Q: What does HSE06 give for As on Ga's site in wurtzite GaN (space group P63mc) (net spin 0 μB at charge +2 and 1 μB at charge +1) (remark: one charge is never the lowest (negative U); from an extrapolated curve; such barriers missed their lab check, and real ones can be far lower)?
A: The classical capture barrier from the configuration-coordinate curves (electron capture at charge +2) is 0.15 eV, the Marcus capture barrier (electron capture at charge +2) is 0.19 eV and the Marcus capture barrier (hole capture at charge +1) is 0.76 eV.

Task: estimate the DD-r2SCAN result for a silver substitutional (Ag$_{Si}$) in c-Si (μ$_{tot}$(q = 0) = 1 μB, μ$_{tot}$(q = -1) = 2 μB) (remark: the spin is unsure; from an extrapolated curve; such barriers missed their lab check, and real ones can be far lower).
Answer: classical capture barrier from the configuration-coordinate curves (electron capture at charge 0) 1.85 eV

Task: estimate the DD-r2SCAN result for a substitutional carbon impurity at the oxygen site (C$_{O}$) in alpha-quartz SiO$_{2}$ (space group P3$_{2}$21) (N↑ − N↓ equivalent to 1 μB at q = +1 and 2 μB at q = 0, higher-lying local minimum at q = +1) (remark: one charge is never the lowest (negative U); such barriers missed their lab check, and real ones can be far lower).
Answer: classical capture barrier from the configuration-coordinate curves (hole capture at charge 0) 0.66 eV and Marcus capture barrier (hole capture at charge 0) 0.48 eV

Q: What does DD-r2SCAN give for a substitutional strontium impurity at the hafnium site (Sr$_{Hf}$) in m-HfO$_{2}$ (N↑ − N↓ equivalent to 0 μB at q = 0 and 1 μB at q = -1, higher-lying local minimum at q = 0) (remark: one charge is never the lowest (negative U); from an extrapolated curve; such barriers missed their lab check, and real ones can be far lower)?
A: The classical capture barrier from the configuration-coordinate curves (electron capture at charge 0) is 0.04 eV and the Marcus capture barrier (electron capture at charge 0) is 0.21 eV.

Q: What does HISS give for Hg on Si's site in 4H-SiC (space group P63mc) (on the hexagonal site of Si, net spin 1 μB at charge -1 and 0 μB at charge -2) (remark: from an extrapolated curve; such barriers missed their lab check, and real ones can be far lower)?
A: The classical capture barrier from the configuration-coordinate curves (hole capture at charge -2) is 1.93 eV.

Q: What does HISS give for the vacancy–aluminum complex (V$_{O}$–Al$_{Ga}$) in InGaZnO$_{4}$ (space group P2/m) (cations ordered, O site, first shell of 2 Ga + 2 Zn with mean distance 1.99 Å, m$_{tot}$ = 1 μB at q = +1 and 0 μB at q = 0, metastable (not lowest-energy) state at q = +1) (remark: one charge is never the lowest (negative U); the pair isn't bound at some charges; such barriers missed their lab check, and real ones can be far lower)?
A: The classical capture barrier from the configuration-coordinate curves (electron capture at charge +1) is 0.00 eV, the Marcus capture barrier (electron capture at charge +1) is 0.01 eV, the classical capture barrier from the configuration-coordinate curves (hole capture at charge 0) is 0.40 eV and the Marcus capture barrier (hole capture at charge 0) is 0.42 eV.

Task: estimate the HSE06 result for Ir on Si's site in beta-Si3N4 (space group P63/m) (net spin 0 μB at charge -3 and 1 μB at charge -4) (remark: an unsure charge correction; such barriers missed their lab check, and real ones can be far lower).
Answer: classical capture barrier from the configuration-coordinate curves (electron capture at charge -3) 0.01 eV, Marcus capture barrier (electron capture at charge -3) 0.00 eV and Marcus capture barrier (hole capture at charge -4) 2.46 eV

Task: estimate the HISS result for an oxygen divacancy (V$_{O}$–V$_{O}$) in β-Ga$_{2}$O$_{3}$ (at O sites with 3 Ga neighbors (average 1.91 Å) and 3 Ga neighbors (average 1.87 Å), spin moment 0 μB in the +2 charge state and 1 μB in the +1 charge state) (remark: one charge is never the lowest (negative U); from an extrapolated curve; such barriers missed their lab check, and real ones can be far lower).
Answer: classical capture barrier from the configuration-coordinate curves (electron capture at charge +2) 0.00 eV and Marcus capture barrier (electron capture at charge +2) 0.00 eV

Task: estimate the HSE06 result for a cobalt interstitial defect (Co$_{i}$) in sapphire (Al$_{2}$O$_{3}$) (μ$_{tot}$(q = +1) = 2 μB, μ$_{tot}$(q = 0) = 1 μB) (remark: one charge is never the lowest (negative U); from an extrapolated curve; such barriers missed their lab check, and real ones can be far lower).
Answer: classical capture barrier from the configuration-coordinate curves (electron capture at charge +1) 0.36 eV and Marcus capture barrier (electron capture at charge +1) 0.34 eV